Computed values

Crystal; Space group; Case; Theory; Remark; Formation energy [eV/atom]
Co1 Pd1 Si1; P4/nmm; -; r²SCAN; -; -0.47
Ge3 Pd2 Zr1; I4/mmm; -; GGA-PBEsol; -; -0.50
ordered ZrS₀.₅Se₁.₅; Pm; -; r2SCAN+rVV10; -; -1.65
Cu1 Sn3; Pm3̄m; -; r²SCAN; -; 0.38
Se1 Te1; F4̄3m; -; HSE; doubtful: it includes the strain energy of another functional's geometry; 0.67
Au1 Si1; P6₃/mmc; -; GGA-PBEsol; -; 0.08
Ni1 V2; I4/mcm; -; PET-OMat-S (machine-learned potential); -; -0.06
YAg2Pb2; I4/mmm; -; r²SCAN; -; -0.13
Cr1 Nb2 Ru1; Fm3̄m; -; RPA@PBEsol; doubtful: it includes the strain energy of another functional's geometry; -0.18
Hg8SeS3Te4; C2; -; HSE; doubtful: it includes the strain energy of another functional's geometry; -0.24
Al2B2N3As; P3m1; -; HSE; doubtful: it includes the strain energy of another functional's geometry; -0.31
In7 Sn5; Pmm2; -; PET-MAD-S 1.6 (machine-learned potential); doubtful: it relaxed to a cell whose proportions differ from the given one's by over 8%; 0.09
Mo2 Ta3 W6; C2/m; -; r2SCAN+rVV10; doubtful: it includes the strain energy of another functional's geometry; -0.09
Y3Ag2Al7; R-3m; -; vdW-DF2; -; -0.45
Cr1 N4 Ru2 Ta1; R3m; -; PET-OMat-S (machine-learned potential); -; -0.05
As2 Hf1 Pb2 Zr3; P3̄m1; P3̄m1 configuration, 0% heteroatomic pairs; mBEEF; doubtful: it includes the strain energy of another functional's geometry; -0.73
Ba1 Mo1 Se4; I4₁/a; -; r²SCAN; -; -1.00
Mg1 Mn1 O6 Sn2; R3; -; r²SCAN; -; -2.09
LuLiSSe; C2/m; -; AM05; doubtful: it includes the strain energy of another functional's geometry; -1.67
Ca1 Cl4 Ni1; I4/mcm; -; r²SCAN; -; -1.65
Np1 P1; P6₃/mmc; -; r2SCAN-L; doubtful: it relaxed to a cell whose proportions differ from the given one's by over 8%; -1.28
S5 Te3 W3 Zr1; P3m1; -; r2SCAN+D3(BJ); -; -0.72
Ag1 Bi2 Sn1 Te4; P2/m; -; PET-MAD-S 1.6 (machine-learned potential); -; -0.18
Zr2NbSnS8; P2/m; -; optB88-vdW; doubtful: it includes the strain energy of another functional's geometry; -1.28
Co1 Rh4 Si2; R3̄m; -; MACE-MPA-0 (machine-learned potential); -; -0.55
Hg2 S1 Se2 Zn1; P3m1; -; HSE; doubtful: it includes the strain energy of another functional's geometry; -0.19
Si2S3Se; P-1; P-1 order with 0% unlike pairs; rev-vdW-DF2; -; -0.64
Co3 Ni2 Ru1; Amm2; -; HSE; doubtful: it includes the strain energy of another functional's geometry; 0.08
Au1 Cu1 In2 Se2 Te2; C2; -; DFT-LDA; -; -0.16
W2CoPtNi2; P4mm; -; r²SCAN; doubtful; 0.05
Ge1 Hg1 Te4 Zn2; C2/m; -; N12; doubtful: it includes the strain energy of another functional's geometry; -0.06
Bi2 O1 Sr4; I4mm; -; GGA-PBEsol; -; -1.53